Computed values

formula; symmetry; case; method; computed smallest direct gap [eV]
BaCaSn2O6; P4/mmm; -; HSE06 hybrid DFT; 2.626
GeBi3InTe7; P3m1; -; HSE06@PBE; 0.843
vacancy-ordered double perovskite cesium titanium(IV) chloride; -; -; TPSS; 2.486
SnGe3SSe3; Pm; P = 1 GPa; HSE06 hybrid DFT; 1.343